Calculated properties

Sb2SiTe4 (R-3m, no. 166) by r2SCAN+rVV10 shifted to the HSE06 gap => calculated onset above band gap 0.10 eV, onset of direct absorption at 10 per μm 0.92 eV, direct absorption at 589 nm 100 per μm, efficiency of an ideal solar cell 0.5 μm thick by direct absorption 8.9 %
lanthanum tantalate (P2/c, no. 13) by r2SCAN => electrons per atom (filled shells, O 2p) 4.8, band centre from the valence band top (filled shells, O 2p) -2.00 eV
Ba3SnTe4 (P4/mmm, no. 123) by r2SCAN+rVV10 => shear modulus 18.6 GPa, Young's modulus 47.3 GPa, Poisson ratio 0.27, density 5.32 g/cm³, hydrostatic bulk modulus 34.4 GPa, universal anisotropy index 2.3
Pd4Si (P4/nbm, no. 125) by r2SCAN => states at the Fermi level per eV per atom of its element (Pd 4d) 0.29, states at the Fermi level per eV per atom of its element (Si 3p) 0.33